Compound & Symmetry & Functional & Workfunction [eV] \\
\hline
ThNd$_{2}$Si$_{4}$(100) slab & Immm, no. 71 & r²SCAN & 3.12 \\